First-principles data

Compound  Space group  Theory  Formation energy [eV per atom]
tetragonal BiMgTl  P4/nmm  r2SCAN  -0.21